## melt-quenched amorphous As0.42S0.58
r2SCAN+rVV10 results
remark: a learned potential made the glass
density (d): 3.158 g/cm^3
Young's modulus E: 14.9 GPa
average atomic coordination: 2.41
average bond distance: 2.293 Å
energy of formation from the elements: -0.0661 eV per atom

## melt-quenched amorphous Si-H (42 at.% H, balance Si, 1.776 g/cc)
r2SCAN+rVV10 results
remark: a learned potential made the glass
Young's modulus E: 47.4 GPa
average atomic coordination: 4.00
average bond distance: 2.348 Å
energy of formation from the elements: 0.167 eV per atom
pressure: 0.44 GPa

## melt-quenched amorphous Hf0.3Ta0.29Al0.25Sc0.16O1.94
r2SCAN results
remark: a learned potential made the glass
static k value: 15.8

## amorphous Zn57In25Ga18 oxide
r2SCAN with HSE06's shift results
remark: a learned potential made the glass
refractive index at a wavelength of 633 nm: 2.083

## melt-quenched amorphous In0.59Sn0.41O1.71
r2SCAN results
remark: a learned potential made the glass
static k value: 16.0

## melt-quenched amorphous Ge0.31Te0.28Se0.22S0.19
r2SCAN results
remark: a learned potential made the glass
static k value: 12.4

## amorphous Zn46In39Zr15 oxide
r2SCAN+rVV10 results
remark: a learned potential made the glass
density (d): 6.111 g/cm^3
Young's modulus E: 102 GPa
mean cation coordination number: 5.06
average bond distance: 2.087 Å
energy of formation from the elements: -2.02 eV per atom

## amorphous Al64B36 oxide
r2SCAN+rVV10 results
remark: a learned potential made the glass
density (d): 2.779 g/cm^3
Young's modulus E: 118 GPa
mean cation coordination number: 4.11
average bond distance: 1.699 Å
energy of formation from the elements: -2.96 eV per atom